Computed values

Crystal, Case, Method, Remark, Result
*C6H6 + *O → *cyclo[CCHCHCHCHCH] + *OH on the (211) facet of Rh, -, harmonic transition-state theory on optB88-vdW//rev-vdW-DF2, the same calculation in rev-vdW-DF2 missed its lab check on barriers, "log10 k_fwd (s⁻¹ per site, unit coverages) at 200 °C -0.3; log10 k_fwd (s⁻¹ per site, unit coverages) at 300 °C 2.1; log10 k_fwd (s⁻¹ per site, unit coverages) at 400 °C 3.7; lg(k_rev/s⁻¹) at 300 °C, site-normalised, unit coverages 3.4"
cyclo[C(CH(CH3)2)CH2CH2C(CH3)CHCH]_ad → cyclo[C(CH(CH3)2)CHCH2C(CH3)CHCH]_ad + H_ad on the (10-15) surface of Ru, -, harmonic transition-state theory on optB88-vdW//rev-vdW-DF2, the same calculation in rev-vdW-DF2 missed its lab check on barriers, "lg(k_fwd/s⁻¹) at 200 °C 11.4; lg(k_fwd/s⁻¹) at 300 °C 11.6; lg(k_fwd/s⁻¹) at 400 °C 11.8; lg(k_rev/s⁻¹) at 300 °C, site-normalised, unit coverages 6.4; log10 γ at 300 °C, γ = reaction probability per gas-surface collision 0.0"
reaction Mo(PhEt)2* → Mo(cyclo[C(CHCH3)CHCHCHCHCH])(PhEt)* + H* on Mo(110) precovered with 9.1 O per nm², "1.75 nm² cell, PhEt: ethylbenzene", harmonic transition-state theory on rev-vdW-DF2, "this method missed its lab check on clean surfaces' barriers; includes a transfer of charge that depends on the cell, and is probably overstated", lg(k_fwd/s⁻¹) at 200 °C 7.6; lg(k_fwd/s⁻¹) at 300 °C 8.5; lg(k_fwd/s⁻¹) at 400 °C 9.2
CH3CH2OH* → CH2CH2OH* + H* on Ir(111) precovered with 11.6 F/nm², lateral cell area: 1.03 nm², harmonic transition-state theory on r²SCAN+rVV10//rev-vdW-DF2, the same calculation in rev-vdW-DF2 missed its lab check on clean surfaces' barriers, "lg(k_fwd/s⁻¹) at 200 °C 8.6; lg(k_fwd/s⁻¹) at 300 °C 9.3; lg(k_fwd/s⁻¹) at 400 °C 9.7; lg(k_rev/s⁻¹) at 300 °C, site-normalised, unit coverages 7.6"
dissociation step SiH3OCH(CH3)2(a) → CH3CH(CH3)O(a) + SiH3(a) on the Si-terminated C49-TiSi2(021) slab (bulk cell with a < c < b), -, harmonic transition-state theory on r²SCAN+rVV10//rev-vdW-DF2, the same calculation in rev-vdW-DF2 missed its lab check on barriers; DFT didn't follow the whole path, "lg(k_fwd/s⁻¹) at 200 °C 5.4; lg(k_fwd/s⁻¹) at 300 °C 6.6; lg(k_fwd/s⁻¹) at 400 °C 7.5; lg(k_rev/s⁻¹) at 300 °C, site-normalised, unit coverages -6.2; log10 γ at 300 °C, γ = reaction probability per gas-surface collision -5.7"
the reaction COH* → OH* + C* on Co(0001), -, harmonic transition-state theory on RPBE//rev-vdW-DF2, -, "lg(k_fwd/s⁻¹) at 200 °C -5.2; lg(k_fwd/s⁻¹) at 300 °C -2.1; lg(k_fwd/s⁻¹) at 400 °C 0.0; lg(k_rev/s⁻¹) at 300 °C, site-normalised, unit coverages 1.3"
reaction Ti(NH)F2* + H* → Ti(NH)F* + HF* on the N/Ti-terminated TiN(100) surface, -, harmonic transition-state theory on rev-vdW-DF2, this method missed its lab check on barriers; freeing the products takes more than this barrier; a reactant or product has no intact minimum, "log10 k_fwd (s⁻¹ per site, unit coverages) at 200 °C -8.1; log10 k_fwd (s⁻¹ per site, unit coverages) at 300 °C -4.4; log10 k_fwd (s⁻¹ per site, unit coverages) at 400 °C -1.9"